| Formula | Space group | System | Theory | Remark | Result |
|---|---|---|---|---|---|
| orthorhombic Y7Pd2S2 | Imm2, No. 44 | - | TM | - | DOS within ~0.4 eV of E_F 0.920 states/eV per atom |
| triclinic Cd3Zn3STe5 | P1, No. 1 | In(Zn) defect (site 1 of 3), 1 out of 6 | SOGGA | - | computed widest DOS gap near the Fermi level E_F 0.450 eV; computed energy of the lowest unoccupied state relative to the highest occupied state 0.000 eV |
| hexagonal Ti2GaN | P63/mmc, No. 194 | Au(Ga) defect, 1 out of 8 | MS1 | - | DOS within ~0.4 eV of E_F 0.403 states/eV per atom |
| PdSnSe3 | - | Bi(Se) defect (next to 3 Pd) in a sheet, 1 out of 12 | DFT (LDA) | doubtful: it includes the strain energy of another functional's geometry | substitution energy E_sub 0.53 eV |
| tetragonal Nb2WCo9 | P4/mmm, No. 123 | Mo(Nb) defect, 1 out of 8 | MACE-MPA-0 (machine-learned potential) | - | substitution energy E_sub 0.64 eV |
| tetragonal VCr2Mn | I4/mmm, No. 139 | - | PET-OMat-S (machine-learned potential) | - | ΔH_f -0.11 eV/atom |
| tetragonal MgLaIrGe2 | I-4m2, No. 119 | (100) surface plane, 10.4 Å thick | rev-vdW-DF2 | - | DOS within ~0.2 eV of E_F 0.538 states/eV per atom |
| ZnN6 | P1 | Ag substituting for Zn, 1 in 4 | HISS | - | computed widest DOS gap near the Fermi level E_F 3.716 eV; computed energy of the lowest unoccupied state relative to the highest occupied state 1.651 eV; M_tot per cell 1 μB; maximum spin magnetic moment on a single atom 0.427 μB |